DFT results

FeOsO4 (space group P-421m) / r2SCAN+U / mass per unit volume 8.06 g cm⁻³
C4LiN3 (space group C2/m, monoclinic), ISPIN = 1 / r2SCAN+rVV10 / mass per unit volume 1.50 g cm⁻³ / cohesive energy 5.73 eV per atom